Computed values

compound; space group; functional; remark; result
Al4CO4; I-4; TASK; -; hole eff. mass (directional harmonic avg.) 5.214 mₑ
InAl4P4As; R3m; TASK; -; hole eff. mass (directional harmonic avg.) 0.395 mₑ
Cl6CsInRb2; R3; GGA-PBEsol; doubtful; hole eff. mass (directional harmonic avg.) 6.413 mₑ
F6HgPdTl2; C2/m; mBEEF; doubtful; hole eff. mass (directional harmonic avg.) 1.525 mₑ
Ba2Ca2GeS8Si; Pm; AM05; -; hole eff. mass (directional harmonic avg.) 0.850 mₑ
Cl6SrTh; R-3; r2SCAN+D4; doubtful; hole eff. mass (directional harmonic avg.) 3.611 mₑ
MnNb2O6; C2/m; TASK; -; "hole eff. mass (directional harmonic avg.) 1.192 mₑ; maximum local spin moment 4.553 μ_B"
Ca2LaNbO6; C2/m; SG4; -; hole eff. mass (directional harmonic avg.) 2.201 mₑ
AlBa2O6V; Fm-3m; r²SCAN; doubtful; hole eff. mass (directional harmonic avg.) 1.274 mₑ
As2Mg4O; I4/mmm; GGA-PBEsol; doubtful; hole eff. mass (directional harmonic avg.) 0.353 mₑ
Ca4N2HCl; R-3m; r²SCAN; doubtful; hole eff. mass (directional harmonic avg.) 2.951 mₑ
AlO6Pb2Ta; Fm-3m; GGA-PBEsol; -; "hole eff. mass (directional harmonic avg.) 0.429 mₑ; polycrystalline shear modulus in the Voigt-Reuss-Hill approximation 97.32 GPa; Hill Young's modulus E_H 248.9 GPa; C11 295.0 GPa; C12 133.8 GPa"
InO8Sc3Zn2; R-3m; r²SCAN; doubtful; hole eff. mass (directional harmonic avg.) 1.630 mₑ
Cu2O6RbSc3; C2/m; rSCAN; doubtful; hole eff. mass (directional harmonic avg.) 2.311 mₑ
SrCaAgAs; F-43m; HLE17; doubtful: the gap is so narrow that the bands may be inverted; hole eff. mass (directional harmonic avg.) 0.140 mₑ
Ag4CaS4Sr; C2/m; SCAN; -; hole eff. mass (directional harmonic avg.) 0.477 mₑ